{"compound": "amorphous-phase HfSiO₄", "system": "reaction Si-O + CH3OH → Si-OCH3 + H-O of one molecule with one Si-O bond, Si–O scission at a site chosen as representative, 1.63 Å bond, target Si bound to 4 O, leaving-group O shared by 1 Si and 1 Hf with a bridging angle of 137°", "method": "transition-state theory on r²SCAN+rVV10", "remark": "not checked against measurements; a learned potential made the glass; other bonds change too; the highest of 2 saddles; includes the molecule's move from another atom, where it may react more easily; the attacked bond doesn't fully break; a higher saddle may lie on the way; no tunnelling or back reaction", "log10 prefactor (s⁻¹, incl. ZPE term, 25 °C)": 12.2, "log10 prefactor (s⁻¹, incl. ZPE term, 400 °C)": 12.4, "log10 prefactor (s⁻¹, incl. ZPE term, 900 °C)": 12.5}
{"compound": "amorphous mixed oxide of indium, gallium and zinc in the atomic proportions 2:1:1", "system": "In atom (with a share of the trapped electrons; neighbours O at 2.17, 2.21, 2.25 and 2.44 Å; nearest metal Ga at 3.18 Å; 4.09 Å from the defect) at interstitial H (charge -1; as a hydroxyl; nearest metals Ga at 2.2 Å, Zn at 2.3 Å, In at 2.4 Å, In at 3.0 Å and In at 3.0 Å)", "method": "DFT (r2SCAN)", "remark": "not checked against measurements; a learned potential made the glass; it may ionize in a larger cell; metals trap two of the electrons, and in HSE06 such forms are almost never as stable as charge +1; without the cell's charged background, about 0.2 eV higher per unit of positive charge; with the core hole its sign may differ", "ΔE_B(In 1s, initial state) with respect to the pristine-film In average [eV]": 0.17, "initial-state In 1s core-level binding energy shift relative to the same atom in the defect-free structure [eV]": -0.26}
{"compound": "amorphous mixed oxide of indium, gallium and zinc in the atomic proportions 1:1:2", "system": "Zn atom (bonded to 3 O and 1 H; to 4 O without the defect; 1.71 Å from the defect) at an O vacancy holding one H (charge -1; as H on metal; the missing O was bonded to 1 In and 3 Zn; nearest metals Zn at 1.7 Å, In at 1.8 Å, Zn at 2.2 Å, Zn at 2.5 Å and Zn at 3.5 Å)", "method": "DFT (r2SCAN)", "remark": "not checked against measurements; a learned potential made the glass; it may ionize in a larger cell; metals trap two of the electrons, and in HSE06 such forms are almost never as stable as charge +1; without the cell's charged background, about 0.2 eV higher per unit of positive charge; with the core hole its sign may differ", "ΔE_B(Zn 1s, initial state) with respect to the pristine-film Zn average [eV]": 0.46, "initial-state Zn 1s core-level binding energy shift relative to the same atom in the defect-free structure [eV]": 0.68}
{"compound": "excess Sc atom dissolved in methylated organosilicate (SiCOH), one –CH3 per Si", "system": "defect charge +1, ensemble average over cells", "method": "DFT (r2SCAN)", "remark": "not checked against measurements; the glass is a bond-switching model; a lower path may be missing; a saddle is unconfirmed; charge or spin leaves the guest in some cells", "barrier for 10 Å migration out of its deepest site [eV]": 4.35}
{"compound": "ferroelectric orthorhombic HfO₂", "system": "F_O-Ti_Hf associate, charge 0, spin 1/2, on the O site with 3 Hf at a mean 2.10 Å, about C1 symmetry, nucleus: Ti with 6 O at 2.04 to 2.39 Å and 1 F at 2.15 Å, part of the defect and with the most spin", "method": "PBEsol on HSE06 geometries", "remark": "not checked against measurements; the electron may be partly the host's own", "C_Q(⁴⁷Ti) [MHz]": 45.0}
{"compound": "NbI5 adsorbed on Si-terminated NbSi2(10-12) precovered with 7.8 Cl per nm²", "system": "1.53 nm² cell", "method": "r²SCAN+rVV10//rev-vdW-DF2", "remark": "the same calculation in rev-vdW-DF2 missed its lab check on clean surfaces; the surface itself rearranges; the layer rearranges into a lower form than its reference; an adsorbed state may be short-lived; it may split as it lands; the layer has a lower arrangement that the search missed", "adsorbate binding energy (negative = attractive) [eV]": -0.66}
{"compound": "Sn at an Ni site in a-Ni₅₀Zr₅₀", "system": "arithmetic mean over sites", "method": "RPBE on r²SCAN geometries", "remark": "not checked against measurements; a learned potential made the glass; some hops differ from the host atom's; only 2 sites gave a value; sites were chosen for an easy hop of the host's atom", "binding energy to a neighboring Ni vacancy (positive = attractive) [eV]": 0.37}
{"compound": "cleavage of the In-O bond of an In(OH)₂(H₂O)-OZn(OH)(H₂O)₂ model cluster (oxide of In, Ga, Zn or Sn, e.g. IGZO, ITO) by H₃PO₄ in water", "system": "3 additional explicit H₂O, etchant at 1 mol L⁻¹, path starting with binding of the new group at the metal center", "method": "r²SCAN-D4/SMD//B3LYP-D4", "remark": "this method missed its lab check; the metal has fewer neighbors than in many solids, so may react far more easily than its film; the metal may hold too few waters; ωB97M-V's barriers on metals are below measured ones; forms with a further bridge, which can be much lower, were left out", "activation free energy at 25 °C (largest rise from the reactants or any earlier minimum, on or off the pathway) [kJ/mol]": 27.1}